Computed values

According to PBEsol, ordered In0.5Al0.5As0.5Sb0.5 [P2_1/m] has a mean bond length between the As site and its 5 nearest neighbours of 2.597 Å.